{"formula": "SiC (silicon carbide)", "sg": "F-43m, #216", "case": "F_C substitutional defect at a 90° Shockley partial with Si core, Burgers vector 1/6⟨112⟩, line along ⟨110⟩, glide plane (111), core structure: glide set, with the double-period reconstruction, one defect per 12.3 Å of line", "xc": "dielectric-dependent r2SCAN hybrid on r2SCAN geometries", "remark": "the same calculation in r2SCAN missed its lab check in Si", "defect–dislocation binding energy at midgap E_F, q = +1 at the core and q = +2 in the bulk, positive for attraction [eV]": 2.30}
{"formula": "Ge (germanium)", "sg": "Fd-3m, #227", "case": "In dopant on the Ge lattice site at the Shockley partial with 90° between its line and Burgers vector, Burgers vector 1/6⟨112⟩, line along ⟨110⟩, glide plane (111), core structure: glide set, with the double-period reconstruction, one defect per 16.1 Å of line", "xc": "dielectric-dependent r2SCAN hybrid on r2SCAN geometries", "remark": "the same calculation in r2SCAN missed its lab check in Si; an electronic state is unsure", "E_b to the dislocation (q = -1, E_b > 0 attractive) [eV]": 0.62}
{"formula": "Ta (tantalum metal)", "sg": "Im-3m, #229", "case": "Ta-site Zn impurity at the edge dislocation (b = 1/2⟨111⟩), Burgers vector b = 1/2⟨111⟩, ξ = ⟨112⟩, glide on (110), linear defect density of 1 per 8.0 Å", "xc": "RPBE on PBEsol geometries", "remark": "the same calculation in r2SCAN missed its lab check", "binding energy to the dislocation (positive = attractive) [eV]": 0.54}
{"formula": "GaSb (gallium antimonide)", "sg": "F-43m, #216", "case": "Mg_Ga substitutional defect at a 30° Shockley partial with Sb core, Burgers vector 1/6⟨112⟩, line along ⟨110⟩, glide plane (111), core structure: glide set, with its core atoms paired along the line, one defect per 17.3 Å of line", "xc": "HSE06 on r2SCAN geometries", "remark": "the same calculation in r2SCAN missed its lab check in Si; includes the potential of a charged line, which depends on the cell; an electronic state is unsure", "E_b to the dislocation (q = -1, E_b > 0 attractive) [eV]": 0.48}